Ni2B [I4/mcm], +2.4% uniaxial strain along [001] by DFT (PBEsol) => minimum optical phonon frequency ω$_{min}$ at the Γ point (imaginary modes negative) 140.4 1/cm
AgCu$_{2}$Pd [P4/mmm] by PET-OMAD-S (machine-learned potential) => minimum optical phonon frequency ω$_{min}$ at the Γ point (imaginary modes negative) 118.9 1/cm
IrTaHf$_{2}$ [P4/mmm] by optPBE-vdW => minimum optical phonon frequency ω$_{min}$ at the Γ point (imaginary modes negative) 99.30 1/cm
bismuth oxyselenide [I4/mmm] by hybrid DFT (HSE06) => minimum optical phonon frequency ω$_{min}$ at the Γ point (imaginary modes negative) 21.18 1/cm
AuAgMg$_{2}$Ba [I4mm] by hybrid DFT (HSE06) => minimum optical phonon frequency ω$_{min}$ at the Γ point (imaginary modes negative) 68.24 1/cm
SnSi$_{3}$ [Imm2], +0.8% uniaxial strain along [001] by GFN1-xTB (tight binding) => minimum optical phonon frequency ω$_{min}$ at the Γ point (imaginary modes negative) 36.47 1/cm
Sn$_{3}$IrCa [I4mm] by PET-OMat-S (machine-learned potential) => minimum optical phonon frequency ω$_{min}$ at the Γ point (imaginary modes negative) 36.93 1/cm
InPdRuMg [F-43m], -2.4% biaxial strain in the (111) plane, other dimensions held by PET-OMAD-S (machine-learned potential) => minimum optical phonon frequency ω$_{min}$ at the Γ point (imaginary modes negative) 164.9 1/cm
ZrAgCu [I4mm] by hybrid DFT (HSE06) => minimum optical phonon frequency ω$_{min}$ at the Γ point (imaginary modes negative) 140.4 1/cm
MnP-type IrSi [Pnma] by DFT (r2SCAN) => minimum optical phonon frequency ω$_{min}$ at the Γ point (imaginary modes negative) 85.37 1/cm
scandium polonide [P6$_{3}$/mmc] by DFT (r2SCAN) => minimum optical phonon frequency ω$_{min}$ at the Γ point (imaginary modes negative) 88.53 1/cm
HgLi$_{2}$SiSe$_{2}$Te$_{2}$ [Fmm2] by PET-MAD-S 1.6 (machine-learned potential) => minimum optical phonon frequency ω$_{min}$ at the Γ point (imaginary modes negative) 26.82 1/cm
TiVN [P4/nmm] by DFT (PBEsol) => minimum optical phonon frequency ω$_{min}$ at the Γ point (imaginary modes negative) 188.6 1/cm, phonon-limited basal-plane resistivity at 300 K 13.14 micro-ohm cm, ρ$_{c}$ (phonon-limited, 300 K) 21.07 micro-ohm cm, EPC constant λ 0.293, average distance an electron travels between collisions at 300 K 8.431 nm
MgCd$_{4}$Se$_{2}$Te$_{3}$ [Imm2] by DFT (r2SCAN) => minimum optical phonon frequency ω$_{min}$ at the Γ point (imaginary modes negative) 29.85 1/cm
TiW$_{4}$Ta$_{3}$ [Pmm2] by PET-OMAD-S (machine-learned potential) => minimum optical phonon frequency ω$_{min}$ at the Γ point (imaginary modes negative) 97.21 1/cm
NbAlPb$_{2}$O$_{6}$ [Fm-3m] by MACE-MPA-0 (machine-learned potential) => minimum optical phonon frequency ω$_{min}$ at the Γ point (imaginary modes negative) -50.40 1/cm